Relaxed structures from a DFT study of the reaction O-H* + Pt(MeCp)Me3 → O-Pt(MeCp)Me2* + CH4 (first ligand exchange) on hydroxylated α-Al2O3(0001), with 15.3 bridging OH per nm²

They can include metastable forms, forms that only their symmetry keeps from distorting, and reference structures, such as a clean host or a free molecule. Many lattices were held, and may come from another functional. Learned potentials proposed many of the starting structures, and made any amorphous part.

A free molecule (9 C, 16 H and 1 Pt atoms), relaxed in r2SCAN+rVV10:
26
pbc="F F F"
Pt 0.237 0.158 -0.428
C -1.866 -0.733 0.026
C -1.365 -0.207 1.257
C -1.088 -0.991 2.494
C -1.2 1.195 1.093
C -1.622 1.545 -0.233
C -2.035 0.359 -0.883
H -2.113 -1.768 -0.163
H -0.369 -0.478 3.135
H -0.69 -1.98 2.258
H -2.008 -1.132 3.07
H -0.844 1.879 1.852
H -1.623 2.538 -0.659
H -2.395 0.286 -1.9
C 1.706 -1.012 0.407
H 1.809 -0.738 1.461
H 2.67 -0.882 -0.087
H 1.409 -2.062 0.329
C 1.728 1.546 -0.74
H 1.99 2.01 0.214
H 1.359 2.31 -1.429
H 2.62 1.087 -1.168
C 0.847 -0.626 -2.231
H 0.661 0.105 -3.022
H 1.909 -0.877 -2.223
H 0.27 -1.533 -2.428

A slab (49 Al, 9 C, 37 H, 84 O and 1 Pt atoms), relaxed in r2SCAN+rVV10 with the first 35 atoms held:
180
Lattice="12.5758 0 0 -6.2879 10.891 0 0 0 27.5" pbc="T T F"
Al 0.001 0 6
Al 8.085 1.556 6
Al 3.594 3.112 6
Al -0.897 4.668 6
Al 7.187 6.224 6
Al 2.696 7.78 6
Al -1.796 9.335 6
O 11.002 0.59 6.137
O 1.299 1.069 6.137
O 3.871 1.453 6.137
O 6.511 2.146 6.137
O 9.383 2.625 6.137
O -0.621 3.009 6.137
O 2.019 3.702 6.137
O 4.892 4.181 6.137
O 7.464 4.565 6.137
O -2.472 5.258 6.137
O 0.401 5.737 6.137
O 2.972 6.121 6.137
O 5.612 6.814 6.137
O -4.091 7.293 6.137
O -1.519 7.677 6.137
O 1.121 8.369 6.137
O 3.994 8.848 6.137
O 6.565 9.233 6.137
O -3.37 9.925 6.137
O -0.498 10.404 6.137
O 2.074 10.789 6.137
Al 5.391 1.038 7.002
Al 0.899 2.594 7.002
Al 8.984 4.149 7.002
Al 4.492 5.705 7.002
Al 0.001 7.261 7.002
Al -4.491 8.817 7.002
Al 3.594 10.373 7.002
Al 2.696 0.52 7.274
Al 10.779 2.077 7.28
Al 6.291 3.63 7.28
Al 1.796 5.188 7.279
Al -2.694 6.74 7.281
Al 5.389 8.297 7.278
Al 0.9 9.854 7.28
O 4.279 0.069 8.271
O 6.792 0.558 8.279
O 9.603 0.93 8.281
O -0.217 1.623 8.278
O 2.297 2.114 8.278
O 5.111 2.488 8.276
O 7.871 3.178 8.282
O 10.38 3.673 8.281
O 0.612 4.045 8.279
O 3.379 4.734 8.278
O 5.89 5.225 8.28
O 8.698 5.6 8.28
O -1.117 6.292 8.279
O 1.396 6.781 8.275
O 4.209 7.154 8.278
O 6.97 7.844 8.279
O -3.097 8.339 8.275
O -0.285 8.71 8.278
O 2.482 9.401 8.28
O 4.994 9.89 8.279
O -4.778 10.266 8.272
Al 3.599 3.114 9.144
Al -1.795 9.339 9.143
Al 6.287 10.889 9.142
Al 8.095 1.557 9.157
Al -0.905 4.675 9.159
Al 7.189 6.22 9.153
Al 2.692 7.774 9.15
Al 5.405 1.031 9.6
Al 0.887 2.607 9.601
Al 8.989 4.154 9.621
Al 4.487 5.703 9.608
Al -0.011 7.263 9.615
Al -4.489 8.804 9.589
Al 3.591 10.367 9.613
O 1.107 0.959 10.448
O 3.886 1.684 10.446
O -3.187 9.845 10.429
O 8.362 0.116 10.467
O 11.195 0.468 10.469
O 6.7 2.026 10.466
O 9.201 2.513 10.469
O -0.625 3.234 10.462
O 2.205 3.591 10.456
O 4.705 4.07 10.466
O 7.459 4.776 10.47
O -2.301 5.159 10.485
O 0.206 5.633 10.462
O 2.97 6.34 10.459
O 5.793 6.692 10.469
O 8.28 7.187 10.473
O -1.547 7.894 10.457
O 1.312 8.257 10.455
O 3.817 8.739 10.468
O 6.579 9.444 10.472
O -0.691 10.291 10.458
Al 2.711 0.56 11.3
Al 10.79 2.07 11.391
Al 6.287 3.6 11.389
Al 1.788 5.186 11.383
Al 5.399 8.284 11.394
Al 0.898 9.847 11.402
Al -2.728 6.794 11.48
Al 12.565 0.015 11.713
Al 8.073 1.558 11.732
Al 3.569 3.137 11.718
Al -0.94 4.707 11.722
Al 7.144 6.194 11.713
Al 2.676 7.799 11.715
Al -1.807 9.295 11.701
H -4.437 9.506 12.195
O 2.417 1.976 12.526
O -0.263 8.874 12.52
O 6.915 0.444 12.583
O 9.621 1.084 12.567
O -0.392 1.524 12.624
H 0.349 2.157 12.633
O 5.095 2.628 12.573
O 7.664 3.079 12.633
O -2.043 3.542 12.599
O 0.607 4.218 12.564
O 3.157 4.643 12.631
O 6.022 5.063 12.605
O 8.682 5.795 12.609
O -1.345 6.214 12.64
O 1.547 6.664 12.591
O 4.216 7.318 12.563
O -3.014 8.339 12.633
O 2.277 9.315 12.627
O 5.192 9.763 12.618
O -4.686 10.387 12.554
O -2.189 10.875 12.614
H 4.867 0.585 12.719
H 8.418 3.695 12.66
H 3.911 5.26 12.658
H -0.615 6.855 12.693
O 6.733 7.681 12.668
H 3.015 9.948 12.657
H 7.605 8.074 12.833
H 2.615 1.722 13.429
H 6.432 4.804 13.436
H 1.926 6.384 13.427
H 7.132 0.16 13.476
H 9.78 1.331 13.479
H 5.252 2.929 13.469
H -1.679 3.287 13.451
H 0.77 4.489 13.468
H 8.847 6.162 13.482
H 4.396 7.559 13.473
H -0.126 8.881 13.473
H 5.589 9.493 13.451
Pt -3.294 9.864 14.232
H -2.241 5.07 14.901
H 2.187 7.865 14.965
H 1.476 0.888 15.091
H 7.023 8.934 15.087
H 3.187 1.407 15.213
H 8.882 4.089 15.178
H -4.278 7.704 15.262
C 2.487 0.576 15.377
H -1.485 7.268 15.412
C -4.518 8.764 15.403
H 1.102 6.556 15.518
C -1.046 8.252 15.519
C 9.791 4.479 15.639
C 0.276 8.532 15.634
C -1.834 9.512 15.624
C 1.424 7.585 15.701
C 0.431 9.986 15.742
C -0.785 10.572 15.716
H 5.294 0.739 15.809
H 1.389 10.487 15.854
H 10.41 3.643 15.971
H 2.494 0.355 16.448
H 9.54 5.095 16.503
H -4.433 9.009 16.465
H -2.377 9.493 16.583
H 1.899 7.617 16.688

A slab (49 Al, 9 C, 37 H, 84 O and 1 Pt atoms), relaxed in r2SCAN+rVV10 with the first 35 atoms held:
180
Lattice="12.5758 0 0 -6.2879 10.891 0 0 0 27.5" pbc="T T F"
Al 0.001 0 6
Al 8.085 1.556 6
Al 3.594 3.112 6
Al -0.897 4.668 6
Al 7.187 6.224 6
Al 2.696 7.78 6
Al -1.796 9.335 6
O 11.002 0.59 6.137
O 1.299 1.069 6.137
O 3.871 1.453 6.137
O 6.511 2.146 6.137
O 9.383 2.625 6.137
O -0.621 3.009 6.137
O 2.019 3.702 6.137
O 4.892 4.181 6.137
O 7.464 4.565 6.137
O -2.472 5.258 6.137
O 0.401 5.737 6.137
O 2.972 6.121 6.137
O 5.612 6.814 6.137
O -4.091 7.293 6.137
O -1.519 7.677 6.137
O 1.121 8.369 6.137
O 3.994 8.848 6.137
O 6.565 9.233 6.137
O -3.37 9.925 6.137
O -0.498 10.404 6.137
O 2.074 10.789 6.137
Al 5.391 1.038 7.002
Al 0.899 2.594 7.002
Al 8.984 4.149 7.002
Al 4.492 5.705 7.002
Al 0.001 7.261 7.002
Al -4.491 8.817 7.002
Al 3.594 10.373 7.002
Al 2.694 0.52 7.278
Al 10.781 2.076 7.28
Al 6.289 3.631 7.278
Al 1.797 5.187 7.279
Al -2.694 6.74 7.279
Al 5.39 8.298 7.28
Al 0.9 9.854 7.279
O 4.277 0.064 8.275
O 6.788 0.555 8.278
O 9.601 0.928 8.28
O -0.218 1.623 8.28
O 2.294 2.112 8.272
O 5.109 2.488 8.27
O 7.872 3.175 8.278
O 10.38 3.671 8.276
O 0.611 4.046 8.272
O 3.381 4.737 8.271
O 5.89 5.226 8.275
O 8.698 5.599 8.276
O -1.117 6.294 8.28
O 1.396 6.785 8.278
O 4.209 7.156 8.277
O 6.968 7.847 8.28
O -3.096 8.342 8.284
O -0.282 8.715 8.278
O 2.482 9.4 8.281
O 4.996 9.891 8.284
O -4.777 10.264 8.283
Al 3.593 3.112 9.14
Al 7.185 6.221 9.147
Al -1.792 9.339 9.143
Al -0.003 0.002 9.16
Al 8.09 1.551 9.151
Al -0.898 4.667 9.153
Al 2.697 7.777 9.152
Al 5.397 1.043 9.6
Al 0.893 2.601 9.606
Al 8.98 4.141 9.607
Al 4.485 5.702 9.607
Al -0.004 7.265 9.609
Al -4.495 8.817 9.604
Al 3.594 10.368 9.615
O 1.1 0.948 10.45
O 3.878 1.676 10.431
O 2.209 3.612 10.426
O 8.36 0.115 10.465
O 11.194 0.462 10.476
O 6.707 2.03 10.452
O 9.205 2.512 10.465
O -0.623 3.237 10.459
O 4.708 4.069 10.456
O 7.456 4.773 10.459
O -2.293 5.145 10.458
O 0.203 5.636 10.463
O 2.967 6.349 10.457
O 5.791 6.692 10.468
O 8.279 7.177 10.451
O -1.53 7.916 10.455
O 1.299 8.262 10.47
O 3.813 8.74 10.471
O 6.586 9.443 10.501
O -3.194 9.847 10.478
O -0.695 10.307 10.477
Al 2.691 0.572 11.35
Al 10.795 2.067 11.387
Al 6.285 3.599 11.39
Al 1.791 5.189 11.381
Al -2.712 6.742 11.357
Al 5.394 8.283 11.403
Al 0.899 9.849 11.408
Al 0.004 0.006 11.747
Al 8.077 1.564 11.718
Al 3.575 3.147 11.702
Al -0.93 4.705 11.727
Al 7.141 6.186 11.712
Al 2.673 7.798 11.72
Al -1.809 9.374 11.705
O 2.393 2.025 12.442
O 5.101 2.624 12.534
O 8.703 5.774 12.548
O -3.051 8.281 12.495
O 6.917 0.45 12.573
O 9.617 1.089 12.568
O -0.404 1.541 12.612
H 0.355 2.153 12.611
O 7.665 3.079 12.626
O -2.039 3.552 12.611
H 8.417 3.696 12.646
O 0.614 4.229 12.555
O 3.16 4.654 12.613
O 6.017 5.066 12.594
O -1.362 6.242 12.606
O 1.538 6.674 12.593
O 4.211 7.32 12.571
O -0.308 8.891 12.593
O 2.27 9.319 12.621
O 5.183 9.759 12.633
H 3.008 9.953 12.643
H 4.81 0.633 12.705
H 3.913 5.27 12.654
H -0.612 6.861 12.66
O 6.736 7.682 12.662
H 7.589 8.131 12.707
H -4.335 9.636 12.661
O -4.72 10.527 12.72
O -2.225 10.89 12.709
H 2.517 1.785 13.377
H -1.631 3.269 13.435
H 6.36 4.787 13.447
H 1.893 6.391 13.44
H -2.803 8.06 13.401
H 7.136 0.243 13.485
H 9.776 1.351 13.476
H 5.282 2.697 13.475
H 0.83 4.386 13.475
H 8.917 5.946 13.466
H 4.363 7.587 13.479
H -0.186 9.175 13.504
H 5.576 9.501 13.472
H 2.854 2.909 14.695
H 1.251 2.188 14.908
H -3.941 8.201 14.878
H -2.146 8.374 14.853
H 2.316 10.341 14.92
Pt -3.396 10.879 14.889
C 2.313 2.08 15.166
C -3.087 8.796 15.233
H 7.248 2.147 15.411
C 6.484 1.415 15.657
C 5.169 1.66 15.82
H 4.682 2.623 15.773
C 1.824 10.274 15.898
C 0.46 10.878 15.887
C 4.464 0.384 16.165
H 2.403 2.224 16.247
H 1.786 9.217 16.167
H -5.299 9.729 16.155
C -0.717 10.271 16.165
H -3.047 8.643 16.317
H -0.833 9.235 16.449
C -4.721 10.625 16.4
H 0.908 0.598 16.473
H 2.468 10.791 16.619
H 3.998 0.452 17.159
H -4.22 10.462 17.358

A slab (49 Al, 9 C, 37 H, 84 O and 1 Pt atoms), relaxed in r2SCAN+rVV10 with the first 35 atoms held:
180
Lattice="12.5758 0 0 -6.2879 10.891 0 0 0 27.5" pbc="T T F"
Al 0.001 0 6
Al 8.085 1.556 6
Al 3.594 3.112 6
Al -0.897 4.668 6
Al 7.187 6.224 6
Al 2.696 7.78 6
Al -1.796 9.335 6
O 11.002 0.59 6.137
O 1.299 1.069 6.137
O 3.871 1.453 6.137
O 6.511 2.146 6.137
O 9.383 2.625 6.137
O -0.621 3.009 6.137
O 2.019 3.702 6.137
O 4.892 4.181 6.137
O 7.464 4.565 6.137
O -2.472 5.258 6.137
O 0.401 5.737 6.137
O 2.972 6.121 6.137
O 5.612 6.814 6.137
O -4.091 7.293 6.137
O -1.519 7.677 6.137
O 1.121 8.369 6.137
O 3.994 8.848 6.137
O 6.565 9.233 6.137
O -3.37 9.925 6.137
O -0.498 10.404 6.137
O 2.074 10.789 6.137
Al 5.391 1.038 7.002
Al 0.899 2.594 7.002
Al 8.984 4.149 7.002
Al 4.492 5.705 7.002
Al 0.001 7.261 7.002
Al -4.491 8.817 7.002
Al 3.594 10.373 7.002
Al 2.694 0.52 7.278
Al 10.781 2.075 7.28
Al 6.289 3.631 7.278
Al 1.797 5.187 7.279
Al -2.694 6.741 7.279
Al 5.39 8.299 7.28
Al 0.901 9.854 7.279
O 4.277 0.066 8.276
O 6.788 0.557 8.278
O 9.602 0.929 8.279
O -0.216 1.623 8.281
O 2.295 2.112 8.274
O 5.109 2.488 8.273
O 7.871 3.174 8.279
O 10.38 3.671 8.276
O 0.612 4.046 8.272
O 3.38 4.736 8.273
O 5.889 5.226 8.273
O 8.698 5.598 8.275
O -1.116 6.293 8.279
O 1.396 6.785 8.278
O 4.208 7.156 8.277
O 6.968 7.848 8.279
O -3.096 8.342 8.281
O -0.282 8.715 8.278
O 2.481 9.401 8.281
O 4.996 9.891 8.285
O -4.777 10.265 8.282
Al 3.594 3.112 9.142
Al 7.184 6.222 9.143
Al -1.794 9.338 9.142
Al 0 0.002 9.162
Al 8.091 1.549 9.153
Al -0.898 4.667 9.151
Al 2.696 7.778 9.153
Al 5.395 1.041 9.602
Al 0.894 2.599 9.608
Al 8.98 4.142 9.606
Al 4.484 5.703 9.605
Al -0.004 7.266 9.609
Al -4.494 8.819 9.604
Al 3.596 10.37 9.615
O 3.881 1.679 10.444
O 2.207 3.608 10.433
O 8.281 7.178 10.449
O 8.363 0.115 10.464
O 11.195 0.465 10.475
O 1.104 0.951 10.457
O 6.702 2.024 10.463
O 9.203 2.512 10.463
O -0.622 3.238 10.459
O 4.709 4.072 10.456
O 7.455 4.773 10.456
O -2.294 5.146 10.458
O 0.205 5.637 10.461
O 2.967 6.349 10.457
O 5.79 6.692 10.461
O -1.531 7.914 10.452
O 1.3 8.262 10.471
O 3.811 8.741 10.472
O 6.585 9.446 10.498
O -3.196 9.844 10.474
O -0.69 10.307 10.473
Al 2.695 0.566 11.368
Al 10.795 2.071 11.388
Al 6.286 3.601 11.387
Al 1.792 5.189 11.381
Al -2.711 6.743 11.364
Al 5.393 8.286 11.397
Al 0.9 9.85 11.405
Al 0.002 0.01 11.748
Al 8.077 1.566 11.721
Al 3.573 3.146 11.704
Al -0.93 4.706 11.724
Al 7.141 6.188 11.703
Al 2.673 7.798 11.723
Al -1.806 9.37 11.699
O 2.401 2.026 12.47
O -3.037 8.281 12.505
O 6.946 0.44 12.605
O 9.619 1.093 12.565
O -0.408 1.545 12.616
H 0.351 2.157 12.624
O 5.101 2.631 12.559
O 7.664 3.084 12.622
O -2.045 3.558 12.603
H 8.419 3.699 12.646
O 0.611 4.23 12.56
O 3.163 4.657 12.611
O 6.023 5.069 12.6
H 3.91 5.28 12.647
O 8.697 5.78 12.552
O -1.358 6.241 12.606
O 1.541 6.672 12.597
O 4.213 7.319 12.569
O 6.737 7.69 12.64
O -0.304 8.889 12.584
O 2.273 9.318 12.633
O 5.179 9.761 12.63
H 4.79 0.616 12.724
H -0.615 6.867 12.66
H 7.59 8.142 12.658
H -4.344 9.654 12.709
H 3.021 9.94 12.653
O -4.733 10.544 12.729
O -2.236 10.868 12.687
H 7.321 0.148 13.441
H 2.541 1.776 13.396
H -1.655 3.282 13.438
H 6.411 4.807 13.44
H 1.907 6.392 13.44
H -2.81 8.079 13.421
H 9.786 1.342 13.475
H 5.23 2.925 13.462
H 0.805 4.45 13.472
H 8.888 5.988 13.469
H 4.374 7.575 13.478
H -0.214 9.178 13.499
H 5.571 9.502 13.47
H -4.4 8.209 14.625
H 5.693 0.865 14.863
H 1.819 2.539 14.863
H 3.585 2.607 14.867
Pt -3.52 10.786 14.996
H -2.648 8.153 15.063
C 2.722 2.047 15.249
C -3.608 8.67 15.227
H 1.008 9.725 15.476
C 5.502 0.076 15.579
C 0.025 9.932 15.895
H 0.573 0.703 16.008
H 2.702 2.208 16.331
H -3.854 8.449 16.269
C -4.997 10.852 16.368
C -2.024 10.872 16.405
H -5.467 9.872 16.45
H 0.199 7.145 16.757
H 4.064 0.885 16.99
C -0.6 9.12 16.95
H 1.674 0.269 17.344
C -1.795 9.672 17.251
C 0.024 7.901 17.532
H 0.998 8.124 17.981
H -2.497 9.308 17.99
H -0.612 7.457 18.3

A slab (49 Al, 9 C, 37 H, 84 O and 1 Pt atoms), relaxed in r2SCAN+rVV10 with the first 35 atoms held:
180
Lattice="12.5758 0 0 -6.2879 10.891 0 0 0 27.5" pbc="T T F"
Al 0.001 0 6
Al 8.085 1.556 6
Al 3.594 3.112 6
Al -0.897 4.668 6
Al 7.187 6.224 6
Al 2.696 7.78 6
Al -1.796 9.335 6
O 11.002 0.59 6.137
O 1.299 1.069 6.137
O 3.871 1.453 6.137
O 6.511 2.146 6.137
O 9.383 2.625 6.137
O -0.621 3.009 6.137
O 2.019 3.702 6.137
O 4.892 4.181 6.137
O 7.464 4.565 6.137
O -2.472 5.258 6.137
O 0.401 5.737 6.137
O 2.972 6.121 6.137
O 5.612 6.814 6.137
O -4.091 7.293 6.137
O -1.519 7.677 6.137
O 1.121 8.369 6.137
O 3.994 8.848 6.137
O 6.565 9.233 6.137
O -3.37 9.925 6.137
O -0.498 10.404 6.137
O 2.074 10.789 6.137
Al 5.391 1.038 7.002
Al 0.899 2.594 7.002
Al 8.984 4.149 7.002
Al 4.492 5.705 7.002
Al 0.001 7.261 7.002
Al -4.491 8.817 7.002
Al 3.594 10.373 7.002
Al 2.694 0.521 7.279
Al 10.781 2.075 7.279
Al 6.289 3.63 7.278
Al 1.797 5.186 7.28
Al -2.694 6.742 7.278
Al 5.39 8.299 7.279
Al 0.9 9.855 7.279
O 4.276 0.068 8.277
O 6.789 0.558 8.274
O 9.601 0.93 8.276
O -0.216 1.624 8.278
O 2.296 2.117 8.276
O 5.109 2.488 8.277
O 7.871 3.177 8.279
O 10.381 3.672 8.276
O 0.616 4.046 8.277
O 3.378 4.735 8.279
O 5.889 5.226 8.275
O 8.7 5.6 8.278
O -1.115 6.292 8.282
O 1.397 6.783 8.278
O 4.209 7.155 8.278
O 6.971 7.845 8.278
O -3.094 8.338 8.279
O -0.285 8.71 8.279
O 2.48 9.4 8.28
O 4.993 9.892 8.277
O -4.775 10.266 8.278
Al 8.09 1.551 9.149
Al 7.185 6.222 9.145
Al -1.798 9.338 9.144
Al 0.001 0.003 9.156
Al 3.594 3.111 9.153
Al -0.895 4.667 9.152
Al 2.696 7.777 9.15
Al 5.389 1.041 9.603
Al 0.897 2.597 9.611
Al 8.983 4.145 9.605
Al 4.485 5.703 9.606
Al -0.004 7.263 9.609
Al -4.494 8.821 9.605
Al 3.599 10.37 9.608
O 8.365 0.118 10.459
O 11.195 0.467 10.463
O 1.11 0.963 10.456
O 3.872 1.686 10.453
O 6.703 2.025 10.46
O 9.203 2.515 10.461
O -0.623 3.241 10.458
O 2.205 3.598 10.465
O 4.706 4.077 10.461
O 7.46 4.782 10.456
O -2.292 5.148 10.463
O 0.208 5.638 10.467
O 2.968 6.345 10.462
O 5.795 6.694 10.463
O 8.29 7.188 10.468
O -1.53 7.907 10.469
O 1.305 8.257 10.465
O 3.809 8.739 10.466
O 6.568 9.443 10.466
O -3.187 9.82 10.466
O -0.676 10.298 10.453
Al 2.695 0.55 11.391
Al 10.795 2.067 11.38
Al 6.292 3.613 11.376
Al 1.794 5.186 11.389
Al -2.705 6.744 11.374
Al 5.395 8.291 11.387
Al 0.906 9.851 11.381
Al 0.006 0.004 11.731
Al 8.076 1.57 11.717
Al 3.579 3.139 11.726
Al -0.929 4.698 11.722
Al 7.148 6.205 11.71
Al 2.677 7.798 11.717
Al -1.805 9.374 11.698
O 5.127 2.646 12.546
O 4.093 0.005 12.592
O 6.953 0.436 12.614
H 4.834 0.635 12.599
O 9.616 1.091 12.559
O -0.422 1.539 12.6
O 2.437 2.03 12.577
H 0.346 2.136 12.65
O 7.669 3.09 12.618
O -2.043 3.555 12.609
H 8.431 3.695 12.64
O 0.611 4.233 12.572
O 3.174 4.66 12.633
O 6.033 5.082 12.603
H 3.923 5.284 12.646
O 8.705 5.781 12.553
O -1.347 6.235 12.618
O 1.549 6.672 12.606
H -0.592 6.85 12.646
O 4.218 7.32 12.565
O 6.748 7.712 12.642
O -2.998 8.286 12.611
O -0.285 8.879 12.565
O 2.276 9.32 12.623
O 5.17 9.762 12.613
H 3.028 9.938 12.641
O -4.74 10.561 12.621
H 7.585 8.195 12.652
H -4.319 9.744 12.902
H 7.381 0.136 13.421
H 2.639 1.672 13.448
H 5.312 2.906 13.449
H -1.632 3.259 13.427
H 6.415 4.802 13.44
H 1.942 6.389 13.437
H 9.802 1.34 13.465
H 0.769 4.491 13.481
H 8.894 5.957 13.475
H 4.383 7.59 13.469
H -2.63 8.004 13.456
H -0.129 9.162 13.467
H 5.561 9.507 13.454
H 5.207 1.275 14.697
H 3.633 3.475 14.85
H -3.01 10.115 14.795
H 0.733 0.67 14.977
H 1.088 2.396 15.1
C 4.864 1.761 15.603
H -4.53 9.729 15.644
C 1.012 1.465 15.671
C 4.035 2.911 15.685
C -3.504 10.082 15.769
H 0.24 1.579 16.437
Pt 2.851 1.1 16.538
H -2.973 9.409 16.453
H -0.341 10.242 16.567
C 5.149 1.305 16.937
C 3.79 3.18 17.07
C 6.038 0.162 17.295
H 7.089 0.471 17.316
H 3.213 4.002 17.468
H -5.35 10.573 17.719
C 4.486 2.194 17.825
C 1.761 0.297 18.085
H -0.496 10.65 18.28
H 1.357 1.112 18.691
H -3.866 10.57 18.699
H 4.486 2.108 18.905

A slab (49 Al, 9 C, 37 H, 84 O and 1 Pt atoms), relaxed in r2SCAN+rVV10 with the first 35 atoms held:
180
Lattice="12.5758 0 0 -6.2879 10.891 0 0 0 27.5" pbc="T T F"
Al 0.001 0 6
Al 8.085 1.556 6
Al 3.594 3.112 6
Al -0.897 4.668 6
Al 7.187 6.224 6
Al 2.696 7.78 6
Al -1.796 9.335 6
O 11.002 0.59 6.137
O 1.299 1.069 6.137
O 3.871 1.453 6.137
O 6.511 2.146 6.137
O 9.383 2.625 6.137
O -0.621 3.009 6.137
O 2.019 3.702 6.137
O 4.892 4.181 6.137
O 7.464 4.565 6.137
O -2.472 5.258 6.137
O 0.401 5.737 6.137
O 2.972 6.121 6.137
O 5.612 6.814 6.137
O -4.091 7.293 6.137
O -1.519 7.677 6.137
O 1.121 8.369 6.137
O 3.994 8.848 6.137
O 6.565 9.233 6.137
O -3.37 9.925 6.137
O -0.498 10.404 6.137
O 2.074 10.789 6.137
Al 5.391 1.038 7.002
Al 0.899 2.594 7.002
Al 8.984 4.149 7.002
Al 4.492 5.705 7.002
Al 0.001 7.261 7.002
Al -4.491 8.817 7.002
Al 3.594 10.373 7.002
Al 2.694 0.521 7.279
Al 10.781 2.075 7.279
Al 6.289 3.63 7.278
Al 1.797 5.186 7.279
Al -2.694 6.742 7.278
Al 5.39 8.299 7.279
Al 0.9 9.855 7.279
O 4.275 0.067 8.278
O 6.789 0.558 8.274
O 9.6 0.93 8.277
O -0.216 1.624 8.278
O 2.296 2.117 8.276
O 5.108 2.488 8.277
O 7.87 3.177 8.28
O 10.38 3.672 8.276
O 0.616 4.046 8.277
O 3.378 4.735 8.279
O 5.889 5.226 8.275
O 8.699 5.6 8.278
O -1.116 6.292 8.282
O 1.397 6.783 8.278
O 4.209 7.155 8.278
O 6.971 7.845 8.278
O -3.095 8.338 8.279
O -0.285 8.71 8.279
O 2.48 9.4 8.28
O 4.993 9.892 8.277
O -4.775 10.266 8.278
Al 8.09 1.551 9.149
Al 7.185 6.222 9.146
Al -1.798 9.337 9.144
Al 0.001 0.002 9.156
Al 3.594 3.111 9.153
Al -0.896 4.666 9.151
Al 2.696 7.777 9.15
Al 5.389 1.041 9.603
Al 0.896 2.597 9.611
Al 8.983 4.145 9.605
Al 4.485 5.703 9.606
Al -0.004 7.263 9.608
Al -4.494 8.821 9.605
Al 3.598 10.37 9.608
O 8.365 0.118 10.46
O 11.194 0.466 10.464
O 1.11 0.963 10.455
O 3.871 1.685 10.453
O 6.702 2.025 10.46
O 9.202 2.515 10.462
O -0.623 3.241 10.458
O 2.204 3.597 10.465
O 4.706 4.076 10.461
O 7.459 4.781 10.456
O -2.292 5.148 10.463
O 0.208 5.638 10.467
O 2.969 6.345 10.463
O 5.794 6.694 10.464
O 8.29 7.187 10.467
O -1.53 7.907 10.468
O 1.305 8.257 10.466
O 3.809 8.74 10.466
O 6.567 9.443 10.466
O -3.188 9.819 10.466
O -0.676 10.298 10.453
Al 2.695 0.549 11.39
Al 10.794 2.067 11.381
Al 6.291 3.613 11.377
Al 1.793 5.187 11.389
Al -2.706 6.744 11.373
Al 5.395 8.291 11.388
Al 0.905 9.851 11.381
Al 0.005 0.004 11.73
Al 8.075 1.57 11.717
Al 3.578 3.138 11.726
Al -0.93 4.698 11.722
Al 7.147 6.204 11.71
Al 2.677 7.798 11.718
Al -1.806 9.373 11.699
O 5.126 2.646 12.546
O 4.093 0.004 12.592
O 6.951 0.436 12.612
H 4.835 0.633 12.595
O 9.614 1.091 12.56
O -0.423 1.539 12.597
O 2.435 2.029 12.575
H 0.346 2.135 12.648
O 7.668 3.089 12.618
O -2.043 3.555 12.61
H 8.43 3.695 12.639
O 0.61 4.234 12.573
O 3.174 4.66 12.633
O 6.032 5.082 12.603
H 3.923 5.283 12.647
O 8.705 5.78 12.552
O -1.348 6.235 12.618
O 1.549 6.672 12.607
H -0.593 6.85 12.645
O 4.217 7.321 12.567
O 6.75 7.712 12.642
H 7.587 8.195 12.65
O -2.997 8.284 12.611
O -0.285 8.878 12.565
O 2.275 9.319 12.624
O 5.171 9.762 12.615
H 3.026 9.939 12.642
O -4.741 10.563 12.621
H -4.321 9.749 12.912
H 7.375 0.139 13.423
H 2.637 1.668 13.444
H -1.631 3.259 13.427
H 6.411 4.803 13.441
H 1.944 6.389 13.436
H 9.796 1.342 13.467
H 5.31 2.901 13.452
H 0.764 4.498 13.48
H 8.896 5.95 13.474
H 4.381 7.594 13.471
H -2.629 7.998 13.453
H -0.126 9.158 13.467
H 5.566 9.507 13.454
H 5.137 1.252 14.699
H 3.587 3.468 14.842
H -3.048 10.084 14.819
H 1.054 2.373 14.997
H 0.57 0.677 15.056
C 4.793 1.741 15.602
H -4.635 9.76 15.565
C 0.93 1.511 15.659
C 3.974 2.897 15.679
C -3.608 10.078 15.758
H 0.197 1.754 16.433
Pt 2.762 1.1 16.518
H -3.149 9.393 16.479
H -0.481 10.187 16.597
C 5.063 1.278 16.937
C 3.718 3.164 17.064
C 5.936 0.125 17.299
H 6.994 0.411 17.282
H 3.145 3.99 17.458
H -5.499 10.626 17.659
C 4.4 2.17 17.823
C 1.635 0.306 18.045
H -0.58 10.646 18.301
H -4.021 10.538 18.646
H 1.26 1.122 18.668
H 4.387 2.08 18.901
